Computed values

Task: estimate the r2SCAN meta-GGA result for Ca<sub>2</sub>Ta<sub>3</sub>N<sub>6</sub> (P6<sub>3</sub>/mcm).
Answer: formation energy -1.0 eV per atom

Q: What does r2SCAN meta-GGA give for Cu3InGa7AlAs6S6 (Pmm2)?
A: The formation energy is -0.6 eV per atom.

Q: What does r2SCAN meta-GGA give for tetragonal BaO<sub>2</sub> (I4/mmm)?
A: The formation energy is -2.1 eV per atom.
Experiment gives it a formation enthalpy of -629.7 kJ/mol (298 K).

Task: estimate the r2SCAN meta-GGA result for Ba<sub>4</sub>Mg<sub>4</sub>SbAs<sub>3</sub>F<sub>4</sub> (P4mm).
Answer: formation energy -2.3 eV per atom

Q: What does r2SCANh give for Te<sub>2</sub>O<sub>5</sub> (P2<sub>1</sub>)?
A: The formation energy is -1.0 eV per atom.

Task: estimate the r2SCAN+rVV10 result for wurtzite AlN (P63mc).
Answer: formation energy -1.7 eV per atom
As measured, it has a formation enthalpy of -76.1 kcal/mol (298 K, dissociation pressure).

Q: What does r2SCAN meta-GGA give for Al<sub>7</sub>IrW<sub>12</sub>O<sub>48</sub> (P1)?
A: The formation energy is -2.4 eV per atom.

Task: estimate the r2SCAN meta-GGA result for Ca<sub>6</sub>Ge<sub>8</sub>SbO<sub>24</sub> (C2).
Answer: formation energy -2.3 eV per atom

Q: What does r2SCAN meta-GGA give for Ag<sub>31</sub>Cu<sub>15</sub>Hg<sub>2</sub>(PO<sub>4</sub>)<sub>16</sub> (P1)?
A: The formation energy is -1.2 eV per atom.

Task: estimate the r2SCAN meta-GGA result for LaNb2O6 (Pmma).
Answer: formation energy -3.2 eV per atom

Task: estimate the r2SCAN+rVV10 result for In<sub>2</sub>AlN<sub>3</sub> (I-4m2).
Answer: formation energy -0.6 eV per atom

Task: estimate the r2SCAN+rVV10 result for NaTaSe2 (P-6m2).
Answer: formation energy -1.1 eV per atom

Q: What does r2SCAN meta-GGA give for Rb2O2 (P-62m)?
A: The formation energy is -1.1 eV per atom.
Experimentally, Rb2O2 (Immm) has a formation enthalpy of -472 kJ/mol, or -1.22 eV/atom (298 K).

Task: estimate the r2SCAN meta-GGA result for TlIn3As2P2 (Cmm2).
Answer: formation energy -0.3 eV per atom

Task: estimate the r2SCAN+rVV10 result for Ag<sub>2</sub>HgGeTeSe<sub>3</sub> (Cm).
Answer: formation energy -0.2 eV per atom

Q: What does r2SCAN meta-GGA give for Mg<sub>6</sub>MoTe<sub>35</sub>O<sub>78</sub> (P1)?
A: The formation energy is -1.3 eV per atom.

Q: What does r2SCAN meta-GGA give for RuCu2Al2 (I4/mmm)?
A: The formation energy is -0.5 eV per atom.

Task: estimate the HSE06 hybrid DFT result for La6Sc4GaAl4BO24 (I-4c2).
Answer: formation energy -3.4 eV per atom

Q: What does r2SCAN+U+rVV10 give for GeMoO<sub>2</sub>(PO<sub>4</sub>) (P2<sub>1</sub>/c)?
A: The formation energy is -2.1 eV per atom.

Q: What does r2SCAN+rVV10 give for Zn2Sn2SbP3 (C2)?
A: The formation energy is -0.2 eV per atom.

Task: estimate the r2SCAN meta-GGA result for Cu<sub>2</sub>Th<sub>3</sub>S<sub>7</sub> (P2<sub>1</sub>/c).
Answer: formation energy -1.7 eV per atom

Q: What does r2SCAN meta-GGA give for GaVO<sub>4</sub> (C2/m)?
A: The formation energy is -2.3 eV per atom.

Task: estimate the r2SCAN meta-GGA result for PdAu<sub>2</sub> (P-3m1).
Answer: formation energy -0.1 eV per atom

Q: What does r2SCAN meta-GGA give for Hf<sub>2</sub>Ta<sub>2</sub>O<sub>9</sub> (Ima2)?
A: The formation energy is -3.4 eV per atom.

Q: What does r2SCAN+U+rVV10 give for CaCu6O8 (C2/m)?
A: The formation energy is -1.0 eV per atom.

Q: What does r2SCAN meta-GGA give for LiIn<sub>2</sub>N<sub>2</sub> (P6<sub>3</sub>/mmc)?
A: The formation energy is -0.2 eV per atom.

Q: What does r2SCAN meta-GGA give for NiRu<sub>3</sub>IrPt<sub>2</sub> (Pnma)?
A: The formation energy is 0.0 eV per atom.

Q: What does DFT (PBEsol) give for Pd<sub>6</sub>Se (P4/mmm)?
A: The formation energy is -0.1 eV per atom.

Task: estimate the HSE06 hybrid DFT result for La<sub>7</sub>Ti<sub>8</sub>Sb<sub>8</sub>AsO<sub>48</sub> (P1).
Answer: formation energy -2.6 eV per atom

Task: estimate the r2SCAN meta-GGA result for Hf<sub>2</sub>Zr<sub>4</sub>Fe<sub>9</sub>Co<sub>3</sub> (P-3m1).
Answer: formation energy -0.2 eV per atom

Task: estimate the r2SCAN meta-GGA result for MgV<sub>2</sub>O<sub>6</sub> (C2/m).
Answer: formation energy -2.7 eV per atom
When it is measured, the formation enthalpy is -526.19 kcal/mol, or -2.5353 eV/atom (298 K).

Q: What does rev-vdW-DF2 give for CsAgS (P4/nmm)?
A: The formation energy is -0.7 eV per atom.